Computed values

Calculations on substitutional Cd on the Sc site (Cd_Sc) in La2ScTaO7 [Imma] (1 of 4 replaced) with r2SCAN+rVV10 yield a ΔE_sub of 8.32 eV.
Calculations on a neutral Si-on-Ge antisite defect (Si_Ge) (site 4 of 7) in Ge7Si3 [Cm] (supercell of 30 atoms, under silicon-rich conditions) with SCAN (remark: doubtful: it includes the strain energy of another functional's geometry) yield a defect formation enthalpy ΔHf of 0.05 eV.
With LAK, we obtain for substitutional N on the O site (N_O) (site 2 of 3) in Pb3Hf2SnO9 [P3m1] (1 of 18 replaced) (remark: doubtful: it includes the strain energy of another functional's geometry) a ΔE_sub of 5.36 eV.
With SevenNet-l3i5+D3(BJ) (machine-learned potential), we obtain for a sheet of PtS2Cl2 [C2/m] (4 layers) a cleavage energy of 0.24 J/m2.
Calculations on TiSi3C4 [P3m1] with WC yield a calculated largest gap near EF of 0.801 eV and a calculated electronic gap between occupied and empty levels of 0.801 eV.
With r2SCAN+rVV10, we obtain for the (100) surface of CaPtGe [Imm2] (8.6 Å film) (remark: doubtful: it includes the strain energy of another functional's geometry) a γ_surf of 1.31 J/m2.
With SOGGA, we obtain for substitutional B on the C site (B_C) (site 2 of 4) in Ta2Nb4MoC7 [R-3m] (doped with 14.3% boron) a mean density of states in a window of roughly ±0.4 eV centred on EF of 0.394 states/eV per atom.
Calculations on the (101) facet of Zr5Te4 [I4/m] (10.8 Å thin film) with HSE yield a mean density of states in a window of roughly ±0.2 eV centred on EF of 0.543 states/eV per atom.
Calculations on a neutral O interstitial defect (O_i) in Cs3IrF6 [C2/m] (30-atom supercell) with DFT-LDA (remark: doubtful: differences from other cells or methods may come from unequal k-meshes, smearings or other settings) yield a largest local spin magnetic moment μ_spin of 0.878 Bohr magnetons.
Calculations on Mg3Y3Zn2Al [P-62m] with r2SCAN+SOC yield a calculated VBM–CBM gap of 0.00 eV.
Calculations on a neutral C-site vacancy (V_C) (site 3 of 3) in GeSi2C3 [Cm] (54-atom supercell) with r2SCAN+D3(BJ) yield a calculated electronic gap between occupied and empty levels of 0.103 eV.
Calculations on substitutional Hf on the vanadium site (Hf_V) (site 1 of 2) in VTaNbC3 [P3m1] (doped with 16.7% hafnium) with GGA-PBEsol yield a mean density of states in a window of roughly ±0.4 eV centred on EF of 0.410 states/eV per atom.
Calculations on substitutional Ir on the Cu site (Ir_Cu) in chalcopyrite CuInS2 (1 of 8 replaced) with GGA-PBEsol (remark: doubtful: the moment doesn't fit the electron count, so bands are partly filled on this k-mesh) yield a total spin magnetic moment of the cell of 0.741 Bohr magnetons and a largest local spin magnetic moment μ_spin of 0.290 Bohr magnetons.
With WC, we obtain for a neutral Te-site vacancy (V_Te) (next to 1 Bi, 3 In and 2 Sb) in In2BiSbTe4 [P2/m] (32-atom supercell, elemental reference states) (remark: doubtful: it includes the strain energy of another functional's geometry) a defect formation enthalpy ΔHf of 1.35 eV.
Calculations on a neutral Sn-on-Si antisite defect (Sn_Si) in SnSiGe2 [P-4m2] (32-atom supercell) with HSE yield a calculated largest gap near EF of 0.524 eV and a calculated electronic gap between occupied and empty levels of 0.524 eV.
Calculations on the (0001) facet of TiCo3 [R-3m] (18.4 Å thin film) with r²SCAN (remark: doubtful) yield a mean nearest-neighbour distance of 2.472 Å, a geometric slab thickness excluding atomic radii of 16.84 Å and a shortest interatomic distance d_min of 2.411 Å.
With HLE17, we obtain for a neutral Br-site vacancy (V_Br) (site 1 of 2) in K2SrSnBr6 [R3] (30-atom supercell) a total spin magnetic moment of the cell of 1.03 Bohr magnetons and a largest local spin magnetic moment μ_spin of 0.378 Bohr magnetons.
With PBEsol+SOC, we obtain for substitutional Ag on the Mo site (Ag_Mo) in MoP2 [Cmc21] (doped with 25% silver) a mean density of states in a window of roughly ±0.4 eV centred on EF of 0.338 states/eV per atom.
Calculations on La2Cu2Al3Ga3 [C2] with r²SCAN yield a density of 6.007 g/cm³, a mean nearest-neighbour distance of 2.590 Å, a length of lattice vector a of 6.004 Å, a lattice parameter b of 10.65 Å, a unit-cell parameter c of 6.007 Å and a β (conventional cell) of 90.08 °.
With EAM (force field), we obtain for Mg2Zr2Ti [I4/mmm] an elastic modulus C44 of 46.90 GPa, a Poisson's ratio (Hill) of 0.336, an isotropic aggregate VP of 5.289 km/s, a vt (polycrystal) of 2.631 km/s and an elastic-constant Debye temperature TD of 317.5 K.
Calculations on a (100)-oriented slab of YZrGe (approximately 8 Å thick, indexed in the ordered unit cell, with La on the outermost Y sites) with WC yield a work function Φ of 2.41 eV.
With r²SCAN, we obtain for the (001) facet of FrVTe2 [C2/c] (5.6 Å thin film) an EA of 3.76 eV.
Calculations on a neutral As-on-Co antisite defect (As_Co) in Sc5Co2As [Fmmm] (32-atom supercell, elemental reference states) with MACE-MPA-0 (machine-learned potential) yield a defect formation enthalpy ΔHf of -1.81 eV.
With MS1, we obtain for La2SeS3 [Pc] a calculated VBM–CBM gap of 0.65 eV.